| compound | space group | case | theory | result |
|---|---|---|---|---|
| CaYCu2Ga4 (0 1 0) surface | Amm2, no. 38 | 10.6 Å thick film | HSE06 | calculated bandgap energy 0.0 eV |
| LiSbO3 | R-3c | (11-20) surface, 7.8 Å film | PBEsol | γ_surf 1.5 J/m² |